We ran r2SCAN+rVV10 on Rb2CrU2Se6 in C2/m and found that its net moment is 0.7 μB/atom.
When MnHP2O7 in P21/c is calculated with r2SCAN+U, the distance to the next valence band of its spin is 0.00 eV.
We ran DFT (r2SCAN) on Ho7Co6Sn23 in P-3m1 and found that its electrons per atom (filled shells, Ho 5d) is 2.3, its band centre from the Fermi level (filled shells, Ho 5d) is -2.77 eV, its electrons per atom (filled shells, Co 3d) is 8.1, its band centre from the Fermi level (filled shells, Co 3d) is -1.73 eV, its electrons per atom (filled shells, Sn 5s) is 1.4 and its band centre from the Fermi level (filled shells, Sn 5s) is -7.42 eV.
When ScCeRbSe₅ in Cmcm, #63 is calculated with r2SCAN+rVV10, the energy of formation is -1.7 eV/atom.
When InNaF₄ in P3₁, #144 is calculated with hybrid DFT (HSE06), the calculated least direct gap is 6.56 eV and the calculated band gap with spin-orbit coupling is 6.57 eV.
When Mg2NbRh4In in P4/mmm is calculated with DFT (r2SCAN), the interband ε2 (0.5 eV) is 42, the interband ε2 (0.75 eV) is 31, the interband ε2 (1 eV) is 29, the interband ε2 (1.25 eV) is 25, the interband ε2 (1.5 eV) is 22 and the interband ε2 (2 eV) is 25.
When OsHf₂H₂ in I4/mmm, #139 is calculated with DFT (r2SCAN), the permittivity at 633 nm (ε1) is 13 and the permittivity at 633 nm (ε2) is 14.
When K₂RbOI in P4/mmm, #123 is calculated with r2SCAN+rVV10, the volume is 31 Å³/atom.
We ran DFT (r2SCAN) on ZnPt₃Pd₆ in P2₁/m, #11 and found that its electrons per atom (filled shells, Pd 4d) is 9.3, its band centre from the Fermi level (filled shells, Pd 4d) is -2.69 eV, its electrons per atom (filled shells, Pt 5d) is 9.0, its band centre from the Fermi level (filled shells, Pt 5d) is -3.02 eV, its electrons per atom (filled shells, Zn 3d) is 10 and its band centre from the Fermi level (filled shells, Zn 3d) is -7.01 eV.
When Cr₅Se₆S₂ in P3̄m1, #164 is calculated with DFT (r2SCAN), the volume is 20 Å³/atom.
We ran DFT (r2SCAN) on SnGaCa in P3m1, #156 and found that its resistivity times mean free path along worst axis is 26.2 ×10⁻¹⁶ Ω m².
We ran DFT (r2SCAN) on InNi₁₅Mn₄ in P4/mmm, #123 and found that its states at the Fermi level per eV per atom of its element (Mn 3d) is 0.20, its states at the Fermi level per eV per atom of its element (Ni 3d) is 0.47, its states at the Fermi level per eV per atom of its element (In 5s) is 0.085 and its states at the Fermi level per eV per atom of its element (In 5p) is 0.20.
When SnY₂S in R3m, #160 is calculated with DFT (r2SCAN), the nearest neighbours (Y–S) is 2.71 Å and the nearest neighbours (Y–Sn) is 3.20 Å.
We ran DFT (r2SCAN) on PdNi₃Co₄ in C2/m, #12 and found that its log moment slope with log volume is 0.44 and its hydrostatic bulk modulus is 212 GPa.
We ran DFT (r2SCAN) on Sn₂Mg₆La in P4/mmm, #123 and found that its elastic constant (C11) is 81.2 GPa, its elastic constant (C12) is 30.1 GPa, its elastic constant (C13) is 34.0 GPa, its elastic constant (C33) is 70.7 GPa, its elastic constant (C44) is 23.8 GPa and its elastic constant (C66) is 32.3 GPa.
We ran DFT (r2SCAN) on Cu₈Sr₈O₁₇ in C2/m, #12 and found that its hydrostatic bulk modulus is 116 GPa.